formula & symmetry & system & measured & theory & remark & formation energy from the elements [eV atom⁻¹] \\
\hline
LaRhP & P6$_{3}$/mmc & - & - & GGA-PBEsol & - & -1.3 \\
La$_{2}$Rh$_{5}$B$_{4}$ & Fmmm & - & - & LDA & doubtful: it includes the strain energy of another functional's geometry & -0.7 \\
scheelite-type CaMoO4 & I41/a & - & formation enthalpy = -1541.4 kJ/mol, or -2.6626 eV/atom (single crystal, 298 K) & MS2 & doubtful: it includes the strain energy of another functional's geometry & -2.6 \\
TiRh3In2 & Cmmm & - & - & MACE-MPA-0 (machine-learned potential) & - & -0.6 \\
MgGeN2 & I-42d & - & - & revTPSS & doubtful: it includes the strain energy of another functional's geometry & -0.6 \\
MgCd$_{3}$Te$_{2}$Se$_{2}$ & Cmm2 & - & - & PBEsol+D3(BJ) & - & -0.5 \\
Ag$_{2}$HgSiSe$_{3}$Te & Cm & - & - & vdW-DF2 & doubtful: it includes the strain energy of another functional's geometry & -0.1 \\
Ti$_{2}$Sn$_{3}$SSe$_{9}$ & Cm & sheet, layer number N = 1 & - & PET-OMAD-S (machine-learned potential) & doubtful: it includes the strain energy of another functional's geometry & -0.6 \\
V$_{4}$W$_{5}$ & I4/mmm & - & - & r2SCAN+SOC & - & -0.1 \\
Te$_{5}$S & P1 & - & - & r2SCAN+D3(BJ) & - & 0.0 \\
MgCd$_{4}$S$_{3}$Te$_{2}$ & I$\bar{4}$m2 & - & - & r2SCAN+D3(BJ)-ATM & - & -0.8 \\
Al$_{3}$GaTe$_{10}$ & Cm & - & - & LDA & doubtful: it includes the strain energy of another functional's geometry & -0.3 \\
AgZnGaSe$_{3}$ & Cm & - & - & r2SCAN+SOC & doubtful: it includes the strain energy of another functional's geometry & -0.6 \\
HfZr$_{2}$O & C2 & - & - & GGA-PBEsol & - & -1.5 \\
CoPt5 & P-62m & - & - & HSE & doubtful: it includes the strain energy of another functional's geometry & -0.1 \\
CuCo$_{2}$As$_{2}$O$_{8}$ & P$\bar{1}$ & - & - & HSE & - & -1.4 \\